Calculated properties

Formula, Symmetry, Case, Theory, Seebeck coefficient at 900 K (doping 1e+18 per cm³) [μV/K], Seebeck coefficient at 900 K (doping 1e+19 per cm³) [μV/K], Seebeck coefficient at 900 K (doping 1e+20 per cm³) [μV/K], Seebeck coefficient at 900 K (doping 1e+21 per cm³) [μV/K]
Al5P3S3, No. 25, positive charge carriers (holes), r2SCAN + spin-orbit coupling, 710, 512, 312, 107